Calculated properties

formula, case, functional, remark, "core-level Cu 2p3/2 binding energy (from the Fermi level, calibrated to one measured line) [eV]", core-level Cu 2p3/2 binding-energy shift (relative to the substrate's own line) [eV]
Cu(111) (clean surface), "surface Cu atom (bonded to 9 Cu, and to N of the adsorbate; level with the adsorbate-free surface's top heavy atom; one of 3 alike) beside reacted NF3 (split into FN (on Cu) and 2 × F (on Cu)), coverage 1.14 × 10¹⁴ cm⁻²", RPBE ΔSCF on r2SCAN+rVV10 geometries, "its lab check passed, but had no case like this; other products may be lower", 932.72, -0.09